{"formula": "otherwise H-covered Si(110)", "case": "band of the rock of GeH3 bonded to Si (mixed with the motion of the slab's own bonds; 2 modes per cell) at the reacting site before the step GeH3* → GeH* + H2(g) (at two bonded surface atoms (Si-GeH3 and Si-H)), 1.3 nm² cell", "xc": "GGA-PBEsol", "remark": "not checked against measurements; rough, from few k-points", "infrared intensity per cell, sum of the two in-plane polarizations [km/mol]": 2.4}